With optB88-vdW//rev-vdW-DF2, we obtain for the Si-terminated C54-TiSi2(111) surface with adsorbed cyclo[CH2CHCHCHCHCH] (remark: the same calculation in rev-vdW-DF2 missed its lab check) a formation energy (against CH4(g) and H2(g)) of 6.07 eV. With PBE0-D3(BJ), we obtain for the gas-phase reaction GaCl2(NHEt) → GaCl2 + NHEt (remark: not checked against measurements) a bond dissociation enthalpy at 298 K of 319.8 kJ/mol and a reaction entropy at 298 K and 1 bar of 174 J/(mol K). With r2SCAN, we obtain for interstitial F (F_i) in cubic Y2O3 (Ia-3) (remark: the guest may have taken a host atom's site) a distance from the F atom to its nearest neighbour, Y (charge +1) of 2.31 Å. With CCSD(T)//ωB97X-D3(BJ), we obtain for the gas-phase dissociative electron attachment e⁻ + ZnMe(OiPr) → ZnMe⁻ + OiPr (remark: not checked against measurements) a thermochemical threshold energy at 0 K of 3.20 eV. Calculations on NiSi (Pnma) (MnP-type structure, axes b < a < c) with r2SCAN yield a Bader charge of Si (on the site beside 6 Ni and 2 Si) of 0.55 e and a Bader charge of Ni (on the site beside 6 Si and 4 Ni) of -0.55 e. Calculations on a Ga atom (bonded to 4 O; to 5 O without the defect; 3.78 Å from the defect) at an O vacancy holding two H (charge 0; as two H on metals; the missing O was bonded to 2 Ga and 1 Zn; nearest metals Ga at 1.8 Å, Zn at 2.0 Å, Zn at 2.5 Å, Zn at 2.6 Å and Zn at 3.5 Å) in gallium zinc oxide (amorphous, 1 Ga per 2 Zn) with r2SCAN (remark: not checked against measurements; a learned potential made the glass; includes a lasting rearrangement of the glass; with the core hole its sign may differ) yield an initial-state Ga 1s binding-energy shift (relative to its element's mean in the defect-free film) of -0.22 eV and an initial-state Ga 1s binding-energy shift (relative to the same atom without the defect) of -0.36 eV. With r2SCAN+rVV10, we obtain for a free-standing (111) film of 5 cation layers cut from cubic P-43m HfO2 (at -6% biaxial strain, bare, held to its symmetry) (remark: the same calculation in HSE06 missed its lab check; keeps its phase only while its symmetry is held; the k-mesh can miss a band edge) an ionisation energy (from the bulk band edge, polarization's positive face) of 7.62 eV and an ionisation energy (from the bulk band edge, polarization's negative face) of 7.94 eV. Calculations on the reaction MoO2Br2* + B* → MoO2Br* + BBr* on Mo(111) with harmonic transition-state theory on optB88-vdW//rev-vdW-DF2 (remark: the same calculation in rev-vdW-DF2 missed its lab check on barriers; only an estimate, as no saddle converged; a reactant or product has no intact minimum) yield a log10 of the forward rate constant in s⁻¹ (200 °C, per site at unit coverages) of 3.0, a log10 of the forward rate constant in s⁻¹ (300 °C, per site at unit coverages) of 4.6 and a log10 of the forward rate constant in s⁻¹ (400 °C, per site at unit coverages) of 5.7. Calculations on an O atom (of a hydroxyl; neighbours Ga at 2.04 Å (which has 5 O), Zn at 2.16 Å (5 O), In at 2.18 Å (6 O); H at 1.001 Å; 1.0 Å from the defect) at interstitial H (charge +1; as a hydroxyl; nearest metals Zn at 2.3 Å, Ga at 2.4 Å, Zn at 2.4 Å, In at 2.6 Å and Zn at 2.7 Å) in amorphous phase of InGaZnO4 (3 K/ps quench) with LAK on r2SCAN geometries (remark: such values missed their lab check; a learned potential made the glass) yield a quadrupole coupling C_Q of ¹⁷O of -4.93 MHz and a field-gradient asymmetry η of 0.72. Calculations on (cyclopentadienyl)tris(dimethylamido)hafnium adsorbed on Ru(0001) slab carrying a complete H adlayer in the fcc hollows (1.01 nm² cell, gas at 10 Pa) with transition-state theory on r2SCAN+rVV10 (remark: not checked against measurements; a lower, reacted state exists; another reaction may be faster) yield a log10 of the equilibrium fractional coverage by the intact molecule, ignoring reactions (250 °C) of -5.9. With r2SCAN+rVV10, we obtain for the reaction Si-Si + HF → Si-F + H-Si of one molecule with one Si-Si bond in amorphous SiO_x (x = 1.5) in a supercell of composition Si44O66 (at one 2.32 Å bond picked as typical, with the attacked Si bonded to 3 O and 1 Si, and the leaving Si to 2 O and 2 Si at angles of 97°, 109° and 130° to the bond) (remark: this method missed its lab check on reaction energies; the glass is a bond-switching model) a free energy of reaction (each gas at 1 bar, 25 °C) of -0.13 eV, a free energy of reaction (each gas at 1 bar, 400 °C) of 0.47 eV and a free energy of reaction (each gas at 1 bar, 900 °C) of 1.26 eV. With r2SCAN, we obtain for an O atom (bonded to 1 Ga and 2 Zn; to 1 In, 1 Ga and 2 Zn without the defect; 1.51 Å from the defect) at interstitial H (charge -1; as a hydroxyl; nearest metals Zn at 2.5 Å, Ga at 2.6 Å, Zn at 2.6 Å, Zn at 2.6 Å and In at 2.7 Å) in amorphous indium gallium zinc oxide with an atomic ratio of In:Ga:Zn = 3:1:2 (remark: such values missed their lab check; a learned potential made the glass; it may ionize in a larger cell; metals trap two of the electrons, and in HSE06 such forms are almost never as stable as charge +1; includes a lasting rearrangement of the glass; the sign means little, as η is near 1) a quadrupole coupling C_Q of ¹⁷O of 3.10 MHz and a field-gradient asymmetry η of 0.99.